Calculated properties

[PBEsol] BaCuZnGe2 in #119: compression modulus = 69 GPa